Computed values

zinc-blende cadmium sulphide, (110)-oriented surface, film thickness 10.3 Å / HSE06@PBE / electron affinity χ 4.19 eV [lab value: CdS (P63mc): electron affinity 4.5 eV]
FePtNi2 [Pmmm] / GGA-PBEsol / formation energy -0.09 eV/atom
calcium manganate (CaMnO3) [Pnma], (100)-oriented surface, film thickness 7.9 Å / LDA (remark: not the ground state) / ionization potential (IP) 5.48 eV
ordered Au5Sb0.5As0.5 [R32] / GGA-PBEsol / crystal density 16.98 g/cm³ / mean distance to the closest neighbouring atom 2.876 Å / unit-cell edge length a 5.097 Å / c-axis length 28.25 Å / average bond length from Sb to its 12 closest atoms 2.950 Å / average bond length from As to its 12 closest atoms 2.903 Å